chalcopyrite-type zinc silicon phosphide by hybrid DFT (HSE06) => computed least direct gap 1.98 eV [observed: smallest direct gap 2.98 eV (chalcopyrite, A transition, pseudodirect material)]
Ga2MgN4Sn (space group I-42m) by hybrid DFT (HSE06) => computed least direct gap 2.29 eV
SrLaMgTaO6 (space group P21) by hybrid DFT (HSE06) => computed least direct gap 5.92 eV
cubic CsPbF3 (space group Pm-3m) by hybrid DFT (HSE06) => computed least direct gap 3.71 eV
Li2PRb (space group Pmmn) by hybrid DFT (HSE06) => computed least direct gap 1.56 eV
O4RuSr (space group I41/a) by hybrid DFT (HSE06) => computed least direct gap 2.23 eV
ErIO (space group P4/nmm) by HSE06+D3 (remark: 4f levels left out) => computed least direct gap 4.53 eV, computed band gap with spin-orbit coupling 4.02 eV
CdGaNO (space group Pca21) by hybrid DFT (HSE06) => computed least direct gap 1.67 eV, density 6.56 g/cm³, energy above competing phases 114 meV/atom